DFT results

| crystal | space group | method | computed smallest vertical gap relative to the band gap E$_g$, both from DD-RSH-CAM [eV] |
|---|---|---|---|
| CdZnAs4 | F222 | DD-RSH-CAM with spin-orbit coupling | 0.52 |
| SrGa$_2$I$_4$ | C2/m, #12 | DD-RSH-CAM with spin-orbit coupling | 0.11 |
| Sr$_3$Ca$_3$P$_2$Cl$_6$ | I2$_1$3, #199 | DD-RSH-CAM with spin-orbit coupling | 0.00 |
| Rb$_3$Tl$_2$Cl$_5$ | P4/mmm, #123 | DD-RSH-CAM with spin-orbit coupling | 0.26 |